germanium (100) surface, initially bare with p(2×2) buckled dimers, with 12.5 × 10¹⁴ S atoms/cm² adsorbed, reaction H2S(g) → S(surface) + H2(g), simulation cell with a 1.28 nm² cross-section parallel to the surface by (RPA+rSE)@PBEsol//r2SCAN+rVV10 (remark: r2SCAN+rVV10 missed its lab check on metals; a rebuilt layer, which a real surface needn't reach) => integral reaction energy at this coverage, averaged from zero coverage -0.82 eV
initially bare bixbyite Y2O3(111), after replacing 1.5 O per nm² by S, reaction O(surface) + H2S(g) → S(surface) + H2O(g), 1.94 nm² cell by r2SCAN+rVV10 (remark: not checked against measurements) => integral reaction energy at this coverage, averaged from zero coverage -0.25 eV, ΔEr averaged over the coverage interval starting at 0.5 nm⁻² and ending at this coverage -0.20 eV
S-adsorbed W(110) (θ = 1.2 S/nm², initially adsorbate-free surface), reaction S(g) → S(surface), simulation cell with a 0.85 nm² cross-section parallel to the surface by RPBE//r2SCAN+rVV10 (remark: r2SCAN+rVV10 missed its lab check) => integral reaction energy at this coverage, averaged from zero coverage -5.69 eV
initially clean NiSi(010) (Pnma setting, b the shortest axis) after adsorption of 10.6 O/nm², reaction O(g) → O(surface), simulation cell with a 1.13 nm² cross-section parallel to the surface by RPBE//r2SCAN+rVV10 (remark: not checked against measurements; a rebuilt layer, which a real surface needn't reach; the starting surface has a lower form) => integral reaction energy at this coverage, averaged from zero coverage -6.35 eV
4H-SiC(0001):H (one H per top Si atom) following adsorption of 12.2 H per square nanometre, reaction H(g) → H(surface), simulation cell with a 0.98 nm² cross-section parallel to the surface by r2SCAN+rVV10 (remark: this method missed its lab check on metals; a rebuilt layer, which a real surface needn't reach; on the hexagonally stacked one of this polytype's two terraces) => integral reaction energy at this coverage, averaged from zero coverage -2.15 eV
H-adsorbed Rh(100) (θ = 7.0 H/nm², initially adsorbate-free surface), reaction H(g) → H(surface), simulation cell with a 1.15 nm² cross-section parallel to the surface by RPBE//r2SCAN+rVV10 (remark: r2SCAN+rVV10 missed its lab check) => integral reaction energy at this coverage, averaged from zero coverage -2.64 eV
GaN(0001) with 75% of the surface Ga atoms terminated by NH2 and 25% by NH3, after replacement of 1.0 NH2/nm² with Cl, reaction NH2(surface) + HCl(g) → Cl(surface) + NH3(g), simulation cell with a 1.05 nm² cross-section parallel to the surface by r2SCAN+rVV10 (remark: not checked against measurements; the polar slab has an unscreened field) => integral reaction energy at this coverage, averaged from zero coverage -1.33 eV
Br-substituted hydroxylated hexagonal La2O3(0001) (rearranged OH termination, 5.0 OH replaced per nm²), reaction OH(surface) + HBr(g) → Br(surface) + H2O(g), simulation cell with a 1.20 nm² cross-section parallel to the surface by rev-vdW-DF2//r2SCAN+rVV10 (remark: not checked against measurements; a rebuilt layer, which a real surface needn't reach) => integral reaction energy at this coverage, averaged from zero coverage -0.92 eV, ΔEr averaged over the coverage interval starting at 2.5 nm⁻² and ending at this coverage -0.63 eV
H-adsorbed Mo(100) (θ = 15.2 H/nm², initially adsorbate-free surface), reaction H(g) → H(surface), simulation cell with a 0.79 nm² cross-section parallel to the surface by r2SCAN+rVV10 (remark: this method missed its lab check; r2SCAN+rVV10's magnetism here may be an artefact) => integral reaction energy at this coverage, averaged from zero coverage -3.03 eV
initially unpassivated silicon (111), 2×2 adatom model with rest atoms, after adsorbing 3.9 iodine atoms per nm², reaction 1/2 I2(g) → I(surface), simulation cell with a 1.53 nm² cross-section parallel to the surface by HSE06//r2SCAN+rVV10 (remark: r2SCAN+rVV10 missed its lab check on metals; a rebuilt layer, which a real surface needn't reach) => integral reaction energy at this coverage, averaged from zero coverage -1.90 eV, ΔEr averaged over the coverage interval starting at 2.6 nm⁻² and ending at this coverage -1.83 eV
initially bare cubic TaN(100), after adsorbing 5.2 O per nm², reaction 1/2 O2(g) → O(surface), 0.77 nm² cell by r2SCAN+rVV10 (remark: not checked against measurements; a rebuilt layer, which a real surface needn't reach; the starting surface has a lower form) => integral reaction energy at this coverage, averaged from zero coverage -4.38 eV, ΔEr averaged over the coverage interval starting at 2.6 nm⁻² and ending at this coverage -4.72 eV
α-quartz SiO2(10-10) with 7.6 vicinal silanols per nm², after adsorbing 1.5 HCl per nm², reaction HCl(g) → HCl(surface, split or whole), simulation cell with a 1.31 nm² cross-section parallel to the surface by HSE06//r2SCAN+rVV10 (remark: not checked against measurements) => integral reaction energy at this coverage, averaged from zero coverage -0.20 eV, ΔEr averaged over the coverage interval starting at 0.8 nm⁻² and ending at this coverage -0.18 eV